Simulation summary

An O atom (bonded to 1 Ga and 3 Zn; to 1 Ga and 2 Zn without the defect; 2.74 Å from the defect) at interstitial H (charge -1; as H on metal; nearest metals Zn at 1.6 Å, Zn at 1.8 Å, In at 2.7 Å, Zn at 3.2 Å and Zn at 3.6 Å) in amorphous InGaZnO4 generated with a cooling rate of 270 K/ps was studied in HSE06 on r²SCAN geometries (remark: such values missed their lab check; a learned potential made the glass; the structure isn't a minimum in HSE06; usually not the lowest form at this charge), where its ¹⁷O NMR quadrupolar coupling parameter C_Q equals -4.06 MHz.